Computed values

Mg3SiB4(10-13) slab (space group P-6m2, no. 187) by DFT (r2SCAN) → surface energy per unit area 1.45 J/m2